Simulation summary

cotunnite-type PbBr2 in Pnma
functional: DD-r2SCANH with spin-orbit coupling
bandgap difference (lowest direct − fundamental, DD-r2SCANH): 0.11 eV

YNi₄B₄ in P4₂/n
functional: r²SCAN
E_f: -0.44 eV per atom